Calculated properties

Within TPSS, ScRu$_{2}$GeP in #107 is found to have a volume of 15.8 Å³/atom.
Within MACE-MPA-0 (machine-learned potential), caesium tellurite in #150 is found to have a volume of 28.2 Å³/atom.
Within DFT (LDA), Hf$_{3}$Al$_{2}$B$_{4}$ in #155 (ε_[1$\bar{1}$00] = +1.6%, uniaxial) is found to have a volume of 12.1 Å³/atom.
ZrTiAg in I4mm (-1% uniaxial strain along [100]) was studied in r2SCAN+D3(BJ), where its volume equals 18.7 Å³/atom.
Within LAK, YAuS2 in R-3m is found to have a volume of 27.5 Å³/atom.
Ba2BiNbO6 in C2/m was studied in SCAN+rVV10, where its volume equals 15.6 Å³/atom.
Within GFN1-xTB (tight binding), Ga$_{3}$P$_{2}$As in #156 is found to have a volume of 23.0 Å³/atom.
Nb$_{2}$CN in #51 was studied in DFT-PBEsol, where its volume equals 10.7 Å³/atom.
Within HSEsol, WPdPt in #63 (+2.4% biaxial strain parallel to (100)) is found to have a volume of 15.0 Å³/atom.
Within r2SCAN+D3(BJ)-ATM, LaPt$_{3}$B in #99 is found to have a volume of 16.6 Å³/atom.
CaCdF$_{4}$ in #59 (2/2 superlattice) was studied in DFT-PBEsol, where its volume equals 13.2 Å³/atom.
Within DFT-r2SCAN, Y2HfTi3Ir4 in C222 (-1.6% uniaxial strain along [100]) is found to have a volume of 19.7 Å³/atom.